Relaxed structures from a DFT study of Ta on Zr's site next to interstitial H in ZrO2 (P21/c)

They can include metastable forms, forms that only their symmetry keeps from distorting, and reference structures, such as a clean host or a free molecule. Many lattices were held, and may come from another functional. Learned potentials proposed many of the starting structures, and made any amorphous part.

A supercell with the defect (1 H, 96 O, 1 Ta and 47 Zr atoms, charge +1, net moment 1 μB), relaxed in HSE06:
145
Lattice="-4.2917 -10.4497 -5.2508 4.2917 -10.4497 5.2508 -11.1685 5.2249 5.2802" pbc="T T T"
Zr -3.361 -10.229 -3.74
O -4.954 -9.114 -2.741
O -4.476 -11.787 -2.503
O -4.496 -6.574 -2.505
O -2.625 -14.774 -1.827
O -7.775 -9.626 -1.77
O -2.619 -9.544 -1.842
O -2.618 -4.33 -1.836
Zr -5.989 -10.577 -1.567
Zr -6.059 -5.447 -1.516
Zr -3.802 -13.282 -1.098
Zr -8.968 -8.069 -1.076
Zr -3.788 -8.035 -1.09
O -7.214 -12.364 -0.971
O -2.107 -17.392 -0.787
O -2.117 -12.152 -0.782
O -7.248 -6.964 -0.798
O -12.406 -6.944 -0.776
O -2.098 -6.928 -0.778
O -0.225 -19.626 -0.117
O -5.414 -14.387 -0.117
O -0.238 -14.404 -0.122
O -10.531 -9.21 -0.097
O -5.361 -9.156 -0.124
O -0.235 -9.178 -0.122
O -10.528 -3.968 -0.105
O -5.384 -3.953 -0.097
O -0.224 -3.951 -0.13
O -5.013 -11.704 0.118
O -10.074 -6.513 0.142
O -4.923 -6.481 0.13
O -3.072 -13.947 0.802
O -8.208 -8.724 0.817
O -3.044 -8.728 0.803
O -13.344 -3.513 0.8
O -8.203 -3.508 0.819
O -3.044 -3.501 0.796
Zr -1.338 -18.059 1.091
Zr -1.34 -12.84 1.109
Zr -11.644 -7.623 1.126
Zr -6.492 -7.611 1.111
Zr -1.329 -7.615 1.111
Zr -11.639 -2.389 1.119
Zr -6.491 -2.394 1.116
Zr -1.321 -2.385 1.074
Zr -6.474 -12.876 1.165
Zr -4.238 -15.464 1.536
Zr 0.908 -15.454 1.525
Zr -9.4 -10.237 1.536
Zr -4.244 -10.223 1.533
Zr 0.905 -10.23 1.528
Zr -9.404 -5.008 1.548
Zr -4.24 -4.997 1.535
Zr 0.904 -4.998 1.525
Zr -4.232 0.203 1.537
O -2.529 -16.56 1.834
O -7.669 -11.35 1.773
O -2.548 -11.35 1.841
O -7.683 -6.116 1.844
O -2.542 -6.111 1.849
O -2.494 -0.868 1.815
O -12.834 -6.122 1.856
O -7.668 -0.892 1.851
O -5.819 -14.334 2.514
O -0.663 -14.334 2.513
O -10.968 -9.11 2.528
O -5.812 -9.11 2.506
O -0.66 -9.107 2.511
O -10.968 -3.881 2.525
O -0.669 -3.864 2.51
O -5.788 1.323 2.524
O -5.817 -3.876 2.558
O -5.362 -17.028 2.764
O -10.512 -11.791 2.762
O -5.361 -11.806 2.763
O -0.214 -11.795 2.754
O -10.512 -6.571 2.775
O -5.355 -6.566 2.761
O -0.212 -6.565 2.758
O -5.336 -1.416 2.784
O -10.506 -1.343 2.772
O -8.62 -14.765 3.411
O -3.49 -14.792 3.435
O -8.635 -9.574 3.423
O -3.487 -9.558 3.427
O 1.667 -9.559 3.43
O -8.643 -4.339 3.446
O -3.484 -4.274 3.431
O -8.624 0.888 3.44
Zr -6.925 -15.906 3.745
Zr -6.919 -10.666 3.736
Zr -1.772 -10.669 3.737
Zr -6.936 -5.468 3.747
Zr -1.781 -5.458 3.735
Zr -12.069 -0.218 3.748
Zr -6.917 -0.245 3.745
Zr -12.077 -10.67 3.752
Zr -12.074 -5.443 3.755
H -2.501 -2.674 3.828
Zr -9.827 -13.281 4.168
Zr -4.668 -13.287 4.181
Zr 0.479 -13.286 4.156
Zr -9.836 -8.069 4.172
Zr -4.678 -8.06 4.164
Zr 0.473 -8.063 4.159
Ta -4.819 -2.909 4.194
Zr -9.832 -2.836 4.178
Zr -9.82 2.385 4.166
O 2.194 -12.172 4.443
O -8.107 -12.168 4.457
O -2.962 -12.168 4.476
O -8.12 -6.962 4.472
O -2.969 -6.941 4.473
O -8.121 -1.719 4.489
O -6.24 -9.19 5.138
O -1.091 -9.179 5.139
O -6.328 -3.961 5.182
O -10.938 -11.717 5.393
O -5.782 -11.723 5.393
O -0.63 -11.716 5.392
O -10.946 -6.498 5.403
O -5.793 -6.501 5.389
O -0.639 -6.487 5.382
O -10.941 -1.264 5.406
O -5.762 -1.317 5.375
O -10.929 3.961 5.387
O -3.984 -3.46 5.993
O -9.066 -8.743 6.061
O -3.91 -8.731 6.062
O 1.231 -8.726 6.073
O -9.087 -3.497 6.085
O -9.067 1.719 6.068
Zr -7.359 -7.621 6.373
Zr -2.196 -7.625 6.367
Zr -7.37 -2.393 6.387
Zr -5.099 -10.232 6.796
Zr -5.119 -5.019 6.799
O -8.551 -11.355 7.109
O -8.546 -6.118 7.103
O -3.39 -6.105 7.084
O -8.56 -0.888 7.117
O -6.665 -9.108 7.771
O -6.676 -3.884 7.791
O -6.211 -6.566 8.014
Zr -7.783 -5.442 9
